Relaxed structures from a DFT study of interstitial Cu at the Al core of the 30° Shockley partial in AlSb (F-43m)

They can include metastable forms and reference structures, such as a clean host or a free molecule. Learned potentials proposed many of the starting structures, and made any amorphous part.

The defect in the perfect supercell (Al288CuSb288, charge +1), relaxed in r2SCAN:
577
Lattice="22.7057 -21.4071 0 22.7057 21.4071 0 0 0 17.4789" pbc="T T T"
Sb 22.707 -18.73 -0.001
Al 25.23 -17.839 -0.001
Sb 17.66 -15.162 -0.001
Sb 25.228 -15.163 -0.001
Al 20.183 -14.271 -0.001
Al 27.75 -14.274 0
Sb 12.614 -11.595 -0.001
Sb 20.182 -11.595 -0.002
Sb 27.748 -11.596 -0.002
Al 15.137 -10.703 -0.001
Al 22.704 -10.704 -0.002
Al 30.271 -10.712 0.003
Sb 15.136 -8.028 -0.001
Al 32.756 -7.166 0.025
Al 10.091 -7.136 -0.001
Al 17.658 -7.136 -0.002
Sb 10.091 -4.461 -0.001
Sb 17.658 -4.46 -0.002
Sb 25.226 -4.459 -0.002
Sb 40.389 -4.473 0.035
Sb 32.74 -4.419 0.005
Al 5.048 -3.568 -0.001
Al 12.614 -3.569 -0.001
Al 35.335 -3.519 0.025
Sb 5.046 -0.892 -0.001
Sb 12.613 -0.893 -0.001
Sb 20.18 -0.892 -0.002
Sb 42.891 -0.89 0.001
Al 0.005 0.002 0
Al 7.569 -0.002 -0.001
Al 15.136 -0.003 -0.001
Al 37.85 0.007 0.003
Sb 7.568 2.674 -0.001
Sb 15.137 2.674 0
Sb 22.703 2.677 -0.002
Sb 30.272 2.678 -0.001
Sb 37.842 2.679 -0.002
Al 10.091 3.562 -0.001
Al 17.659 3.565 -0.001
Al 40.368 3.57 0
Sb 10.09 6.241 0.001
Sb 17.661 6.242 0
Sb 25.227 6.245 -0.001
Al 12.617 7.114 0.006
Al 20.184 7.133 -0.001
Al 27.75 7.137 -0.002
Al 35.319 7.137 -0.002
Sb 12.634 9.794 0.035
Sb 20.186 9.81 0.001
Sb 27.751 9.812 -0.001
Al 15.154 10.693 0.003
Al 22.709 10.703 -0.001
Al 30.274 10.704 -0.001
Sb 15.145 13.374 0.002
Sb 22.708 13.379 0
Sb 30.274 13.38 -0.001
Al 17.676 14.259 0.003
Al 25.232 14.272 -0.001
Sb 25.23 16.947 0
Al 20.205 17.844 0.006
Al 21.447 -17.838 2.184
Sb 21.444 -15.163 2.184
Sb 29.011 -15.165 2.184
Al 16.399 -14.27 2.184
Al 23.967 -14.272 2.184
Sb 16.398 -11.595 2.183
Sb 23.966 -11.596 2.183
Sb 31.531 -11.599 2.187
Al 11.353 -10.703 2.183
Al 18.921 -10.703 2.183
Al 26.487 -10.705 2.185
Sb 11.352 -8.028 2.184
Sb 18.92 -8.028 2.183
Sb 26.486 -8.029 2.181
Sb 34.058 -8.033 2.189
Al 13.875 -7.136 2.183
Al 21.441 -7.135 2.183
Al 29.005 -7.136 2.189
Al 36.581 -7.136 2.182
Sb 6.307 -4.46 2.184
Sb 13.875 -4.461 2.184
Sb 21.442 -4.46 2.183
Sb 29.009 -4.461 2.179
Sb 36.587 -4.458 2.19
Al 8.831 -3.569 2.184
Al 16.397 -3.569 2.183
Al 23.962 -3.565 2.183
Al 39.112 -3.558 2.201
Sb 1.263 -0.891 2.185
Sb 8.829 -0.893 2.184
Sb 16.397 -0.893 2.184
Sb 23.963 -0.891 2.183
Sb 31.535 -0.889 2.179
Sb 39.106 -0.887 2.187
Al 3.787 0 2.184
Al 11.352 -0.003 2.184
Al 18.919 -0.001 2.183
Al 26.482 0.005 2.183
Al 34.057 0.007 2.188
Al 41.633 0.005 2.186
Sb 3.784 2.676 2.184
Sb 11.352 2.674 2.184
Sb 18.92 2.675 2.184
Sb 26.487 2.679 2.183
Sb 34.058 2.68 2.181
Sb 41.628 2.678 2.184
Al 6.307 3.565 2.184
Al 13.876 3.559 2.187
Al 21.442 3.568 2.183
Al 29.009 3.571 2.183
Al 36.582 3.571 2.185
Sb 13.879 6.236 2.191
Sb 21.444 6.243 2.184
Sb 29.012 6.245 2.183
Sb 36.581 6.245 2.183
Al 8.828 7.129 2.186
Al 16.401 7.13 2.185
Al 23.966 7.136 2.184
Al 31.534 7.138 2.183
Sb 16.406 9.808 2.191
Sb 23.968 9.812 2.185
Sb 31.535 9.812 2.183
Al 11.346 10.693 2.201
Al 18.929 10.698 2.188
Al 26.491 10.704 2.184
Sb 18.927 13.374 2.191
Sb 26.49 13.379 2.184
Al 21.451 14.271 2.186
Al 29.014 14.271 2.184
Sb 21.453 16.946 2.192
Al 23.975 17.841 2.187
Al 31.52 -3.557 2.272
Sb 22.706 -18.731 4.369
Al 25.229 -17.84 4.369
Sb 17.66 -15.161 4.369
Sb 25.227 -15.164 4.369
Al 20.183 -14.27 4.369
Al 27.749 -14.275 4.37
Sb 12.614 -11.595 4.368
Sb 20.182 -11.595 4.368
Sb 27.748 -11.598 4.369
Al 15.137 -10.703 4.368
Al 22.704 -10.703 4.368
Al 30.268 -10.709 4.372
Sb 15.136 -8.028 4.368
Sb 22.703 -8.028 4.367
Sb 30.269 -8.032 4.368
Al 10.091 -7.136 4.369
Al 17.658 -7.136 4.368
Al 25.224 -7.135 4.367
Al 32.789 -7.148 4.378
Sb 10.091 -4.461 4.369
Sb 17.658 -4.46 4.368
Sb 25.226 -4.46 4.366
Sb 32.815 -4.472 4.402
Sb 40.37 -4.46 4.379
Al 5.049 -3.568 4.37
Al 12.613 -3.57 4.369
Al 20.18 -3.567 4.367
Al 27.745 -3.563 4.369
Al 35.329 -3.557 4.378
Sb 5.046 -0.892 4.369
Sb 12.613 -0.894 4.369
Sb 20.18 -0.892 4.368
Sb 27.747 -0.889 4.366
Sb 35.322 -0.886 4.368
Sb 42.89 -0.89 4.37
Al 0.003 0.001 4.369
Al 7.569 -0.002 4.369
Al 15.136 -0.004 4.369
Al 22.701 0.002 4.368
Al 30.267 0.004 4.369
Al 37.846 0.008 4.372
Sb 7.568 2.674 4.369
Sb 15.137 2.672 4.371
Sb 22.703 2.677 4.368
Sb 30.273 2.678 4.366
Sb 37.844 2.68 4.369
Al 10.091 3.564 4.369
Al 17.659 3.565 4.369
Al 25.225 3.57 4.368
Al 32.795 3.572 4.367
Al 40.368 3.571 4.37
Sb 10.09 6.241 4.37
Sb 17.66 6.242 4.371
Sb 25.227 6.245 4.368
Sb 32.797 6.246 4.367
Al 12.613 7.129 4.372
Al 20.183 7.133 4.37
Al 27.75 7.137 4.368
Al 35.32 7.138 4.368
Sb 12.616 9.807 4.379
Sb 20.186 9.809 4.373
Sb 27.751 9.812 4.369
Al 15.137 10.701 4.37
Al 22.709 10.703 4.37
Al 30.274 10.704 4.368
Sb 15.137 13.379 4.365
Sb 22.707 13.379 4.371
Sb 30.274 13.38 4.369
Al 17.663 14.272 4.37
Al 25.231 14.272 4.37
Sb 25.232 16.947 4.372
Al 20.189 17.842 4.372
Al 36.58 -7.135 6.549
Al 21.446 -17.838 6.554
Sb 21.444 -15.163 6.553
Sb 29.011 -15.166 6.554
Al 16.399 -14.269 6.553
Al 23.966 -14.272 6.553
Sb 16.398 -11.595 6.553
Sb 23.965 -11.596 6.553
Sb 31.534 -11.599 6.554
Al 11.353 -10.703 6.553
Al 18.921 -10.703 6.553
Al 26.486 -10.705 6.553
Sb 11.352 -8.028 6.553
Sb 18.92 -8.028 6.552
Sb 26.485 -8.029 6.551
Sb 34.061 -8.035 6.554
Al 13.875 -7.136 6.553
Al 21.441 -7.135 6.552
Al 29.003 -7.135 6.551
Sb 6.308 -4.46 6.555
Sb 13.875 -4.461 6.553
Sb 21.442 -4.46 6.551
Sb 29.008 -4.46 6.551
Sb 36.588 -4.46 6.554
Al 8.831 -3.569 6.554
Al 16.397 -3.569 6.553
Al 23.963 -3.566 6.551
Al 31.525 -3.56 6.566
Al 39.11 -3.563 6.562
Sb 1.262 -0.892 6.554
Sb 8.83 -0.893 6.554
Sb 16.397 -0.893 6.554
Sb 23.964 -0.891 6.551
Sb 31.534 -0.888 6.551
Sb 39.107 -0.889 6.555
Al 3.786 -0.001 6.554
Al 11.352 -0.003 6.554
Al 18.918 0 6.553
Al 26.484 0.004 6.551
Al 34.055 0.008 6.551
Al 41.631 0.004 6.554
Sb 3.784 2.675 6.554
Sb 11.352 2.674 6.554
Sb 18.92 2.676 6.554
Sb 26.487 2.678 6.551
Sb 34.058 2.681 6.551
Sb 41.628 2.678 6.554
Al 6.307 3.565 6.554
Al 13.874 3.564 6.555
Al 21.442 3.568 6.553
Al 29.009 3.57 6.551
Al 36.581 3.573 6.554
Sb 13.875 6.241 6.556
Sb 21.444 6.243 6.555
Sb 29.012 6.245 6.552
Sb 36.581 6.246 6.553
Al 8.827 7.13 6.554
Al 16.398 7.134 6.554
Al 23.966 7.136 6.553
Al 31.534 7.138 6.552
Sb 16.399 9.811 6.555
Sb 23.968 9.812 6.555
Sb 31.535 9.813 6.553
Al 11.35 10.696 6.562
Al 18.922 10.703 6.556
Al 26.491 10.704 6.554
Sb 18.922 13.379 6.555
Sb 26.49 13.38 6.554
Al 21.446 14.272 6.554
Al 29.014 14.272 6.554
Sb 21.446 16.948 6.556
Al 23.97 17.84 6.555
Sb 22.706 -18.731 8.738
Al 25.229 -17.84 8.738
Sb 17.66 -15.162 8.738
Sb 25.227 -15.164 8.738
Al 20.183 -14.27 8.738
Al 27.749 -14.274 8.738
Sb 12.614 -11.595 8.738
Sb 20.182 -11.595 8.738
Sb 27.748 -11.598 8.738
Al 15.137 -10.703 8.738
Al 22.704 -10.704 8.738
Al 30.268 -10.706 8.735
Sb 15.136 -8.028 8.738
Sb 22.701 -8.028 8.736
Sb 30.268 -8.03 8.732
Al 10.092 -7.136 8.738
Al 17.658 -7.136 8.737
Al 25.221 -7.135 8.734
Al 32.786 -7.135 8.727
Sb 10.092 -4.46 8.739
Sb 17.658 -4.46 8.738
Sb 25.223 -4.459 8.736
Sb 32.796 -4.459 8.74
Sb 40.37 -4.459 8.745
Al 5.047 -3.568 8.739
Al 12.614 -3.569 8.738
Al 20.18 -3.567 8.736
Al 27.742 -3.563 8.733
Al 35.315 -3.558 8.727
Sb 5.046 -0.893 8.739
Sb 12.613 -0.893 8.739
Sb 20.18 -0.892 8.737
Sb 27.747 -0.889 8.735
Sb 35.32 -0.886 8.732
Sb 42.891 -0.89 8.738
Al 0.003 0.002 8.739
Al 7.569 -0.002 8.739
Al 15.136 -0.002 8.739
Al 22.701 0.001 8.736
Al 30.267 0.007 8.733
Al 37.843 0.007 8.735
Sb 7.568 2.674 8.739
Sb 15.136 2.675 8.74
Sb 22.704 2.676 8.737
Sb 30.272 2.68 8.736
Sb 37.844 2.68 8.738
Al 10.09 3.563 8.739
Al 17.658 3.567 8.739
Al 25.225 3.57 8.736
Al 32.794 3.574 8.734
Al 40.367 3.571 8.738
Sb 10.09 6.24 8.738
Sb 17.659 6.244 8.739
Sb 25.228 6.245 8.738
Sb 32.796 6.248 8.737
Al 12.613 7.13 8.741
Al 20.182 7.135 8.739
Al 27.75 7.138 8.737
Al 35.32 7.138 8.738
Sb 12.615 9.807 8.745
Sb 20.183 9.811 8.74
Sb 27.752 9.812 8.738
Al 15.137 10.701 8.739
Al 22.707 10.704 8.739
Al 30.274 10.705 8.738
Sb 15.139 13.378 8.73
Sb 22.706 13.379 8.739
Sb 30.274 13.38 8.738
Al 17.662 14.273 8.739
Al 25.23 14.272 8.739
Sb 25.229 16.947 8.74
Al 20.188 17.842 8.741
Al 21.447 -17.838 10.923
Sb 21.444 -15.163 10.923
Sb 29.011 -15.166 10.923
Al 16.399 -14.27 10.923
Al 23.967 -14.272 10.923
Sb 16.398 -11.595 10.923
Sb 23.966 -11.596 10.923
Sb 31.532 -11.6 10.919
Al 11.353 -10.703 10.923
Al 18.921 -10.703 10.923
Al 26.487 -10.705 10.922
Sb 11.353 -8.028 10.923
Sb 18.919 -8.028 10.922
Sb 26.482 -8.029 10.919
Sb 34.055 -8.031 10.907
Al 13.875 -7.136 10.923
Al 21.44 -7.135 10.921
Al 28.999 -7.133 10.909
Al 36.572 -7.129 10.901
Sb 6.308 -4.46 10.924
Sb 13.875 -4.46 10.923
Sb 21.44 -4.46 10.921
Sb 29.005 -4.458 10.918
Sb 36.583 -4.455 10.907
Al 8.831 -3.569 10.923
Al 16.398 -3.569 10.923
Al 23.959 -3.565 10.919
Al 31.521 -3.558 10.91
Al 39.106 -3.558 10.923
Sb 1.262 -0.892 10.924
Sb 8.83 -0.893 10.923
Sb 16.397 -0.893 10.923
Sb 23.962 -0.89 10.921
Sb 31.531 -0.885 10.918
Sb 39.107 -0.887 10.919
Al 3.786 -0.001 10.924
Al 11.352 -0.003 10.924
Al 18.919 -0.001 10.922
Al 26.482 0.005 10.917
Al 34.052 0.012 10.909
Al 41.633 0.005 10.922
Sb 3.784 2.675 10.923
Sb 11.352 2.674 10.924
Sb 18.92 2.676 10.923
Sb 26.487 2.679 10.921
Sb 34.057 2.684 10.919
Sb 41.628 2.678 10.923
Al 6.307 3.565 10.923
Al 13.874 3.564 10.925
Al 21.442 3.568 10.922
Al 29.008 3.573 10.919
Al 36.582 3.571 10.922
Sb 13.876 6.243 10.925
Sb 21.444 6.243 10.923
Sb 29.011 6.247 10.922
Sb 36.582 6.245 10.923
Al 8.827 7.129 10.922
Al 16.399 7.132 10.924
Al 23.966 7.136 10.923
Al 31.534 7.139 10.921
Sb 16.4 9.811 10.923
Sb 23.968 9.812 10.923
Sb 31.536 9.814 10.923
Al 11.344 10.698 10.923
Al 18.924 10.701 10.925
Al 26.491 10.704 10.923
Sb 18.923 13.378 10.923
Sb 26.49 13.379 10.923
Al 21.448 14.272 10.924
Al 29.014 14.271 10.923
Sb 21.445 16.947 10.926
Al 23.97 17.84 10.925
Sb 22.706 -18.731 13.108
Al 25.23 -17.84 13.108
Sb 17.66 -15.163 13.108
Sb 25.228 -15.164 13.108
Al 20.183 -14.271 13.108
Al 27.75 -14.274 13.107
Sb 12.614 -11.595 13.108
Sb 20.182 -11.596 13.108
Sb 27.75 -11.597 13.108
Al 15.137 -10.703 13.108
Al 22.704 -10.704 13.107
Al 30.272 -10.708 13.101
Sb 15.136 -8.028 13.108
Sb 22.701 -8.028 13.106
Sb 30.259 -8.03 13.095
Al 10.091 -7.136 13.108
Al 17.658 -7.136 13.107
Al 25.22 -7.134 13.102
Al 32.769 -7.126 13.064
Sb 10.091 -4.461 13.108
Sb 17.659 -4.46 13.108
Sb 25.22 -4.459 13.104
Sb 32.79 -4.455 13.099
Sb 40.365 -4.461 13.109
Al 5.048 -3.568 13.109
Al 12.614 -3.569 13.108
Al 20.18 -3.567 13.107
Al 27.736 -3.56 13.096
Al 35.301 -3.545 13.064
Sb 5.046 -0.892 13.108
Sb 12.614 -0.893 13.108
Sb 20.18 -0.892 13.107
Sb 27.743 -0.887 13.103
Sb 35.317 -0.877 13.095
Sb 42.89 -0.89 13.108
Al 0.004 0.002 13.109
Al 7.569 -0.002 13.108
Al 15.136 -0.003 13.108
Al 22.701 0.001 13.106
Al 30.261 0.011 13.096
Al 37.846 0.004 13.101
Sb 7.568 2.675 13.108
Sb 15.137 2.674 13.109
Sb 22.704 2.677 13.107
Sb 30.27 2.683 13.104
Sb 37.844 2.677 13.108
Al 10.091 3.563 13.108
Al 17.659 3.565 13.108
Al 25.225 3.57 13.106
Al 32.793 3.575 13.102
Al 40.368 3.57 13.107
Sb 10.09 6.241 13.107
Sb 17.661 6.242 13.108
Sb 25.228 6.245 13.107
Sb 32.796 6.248 13.106
Al 12.613 7.128 13.111
Al 20.184 7.133 13.108
Al 27.75 7.137 13.107
Al 35.32 7.138 13.107
Sb 12.615 9.812 13.109
Sb 20.186 9.81 13.108
Sb 27.752 9.812 13.108
Al 15.141 10.695 13.109
Al 22.709 10.703 13.108
Al 30.274 10.704 13.108
Sb 15.141 13.377 13.076
Sb 22.707 13.379 13.108
Sb 30.274 13.38 13.108
Al 17.67 14.27 13.11
Al 25.231 14.272 13.108
Sb 25.23 16.947 13.109
Al 20.19 17.843 13.111
Sb 34.032 -8.072 15.248
Sb 36.615 -4.42 15.248
Al 21.446 -17.839 15.293
Sb 21.444 -15.164 15.293
Sb 29.012 -15.163 15.293
Al 16.399 -14.27 15.293
Al 23.966 -14.273 15.293
Sb 16.398 -11.595 15.293
Sb 23.965 -11.596 15.292
Sb 31.533 -11.594 15.293
Al 11.353 -10.703 15.293
Al 18.921 -10.703 15.293
Al 26.487 -10.705 15.291
Sb 11.352 -8.028 15.293
Sb 18.92 -8.028 15.292
Sb 26.48 -8.029 15.288
Al 36.625 -7.166 15.272
Al 13.875 -7.136 15.293
Al 21.441 -7.135 15.292
Al 28.994 -7.129 15.272
Sb 6.308 -4.46 15.293
Sb 13.875 -4.461 15.293
Sb 21.442 -4.46 15.292
Sb 28.994 -4.455 15.284
Al 8.831 -3.569 15.293
Al 16.397 -3.569 15.293
Al 23.962 -3.566 15.292
Al 39.189 -3.558 15.33
Al 31.502 -3.544 15.255
Sb 1.263 -0.891 15.293
Sb 8.83 -0.893 15.293
Sb 16.397 -0.893 15.293
Sb 23.963 -0.891 15.291
Sb 31.525 -0.877 15.284
Sb 39.102 -0.889 15.293
Al 3.787 0 15.293
Al 11.353 -0.003 15.293
Al 18.919 -0.001 15.292
Al 26.482 0.005 15.289
Al 34.046 0.015 15.272
Al 41.634 0.002 15.293
Sb 3.785 2.676 15.293
Sb 11.352 2.674 15.293
Sb 18.92 2.675 15.293
Sb 26.487 2.679 15.291
Sb 34.056 2.685 15.288
Sb 41.627 2.676 15.293
Al 6.308 3.566 15.293
Al 13.875 3.562 15.293
Al 21.442 3.567 15.292
Al 29.009 3.571 15.292
Al 36.582 3.572 15.291
Sb 13.877 6.241 15.294
Sb 21.444 6.243 15.293
Sb 29.012 6.245 15.293
Sb 36.581 6.245 15.292
Al 8.83 7.128 15.293
Al 16.4 7.129 15.293
Al 23.967 7.136 15.293
Al 31.534 7.138 15.292
Sb 16.404 9.809 15.292
Sb 23.968 9.812 15.293
Sb 31.535 9.813 15.293
Al 11.372 10.62 15.33
Al 18.928 10.699 15.294
Al 26.491 10.704 15.293
Sb 18.926 13.376 15.293
Sb 26.491 13.379 15.293
Al 21.451 14.271 15.293
Al 29.014 14.271 15.293
Sb 21.448 16.947 15.294
Al 23.973 17.841 15.294
Cu 34.675 -5.787 16.362
Sb 22.703 -8.028 17.477
Sb 30.243 -8.03 17.463
Al 25.223 -7.134 17.476
Al 20.18 -3.567 17.477
Al 27.743 -3.559 17.474
Sb 27.744 -0.887 17.475
Sb 35.312 -0.862 17.463
Al 22.701 0.002 17.477
Al 30.263 0.004 17.475
Al 25.225 3.57 17.477
Al 32.794 3.572 17.476
Sb 32.796 6.246 17.477
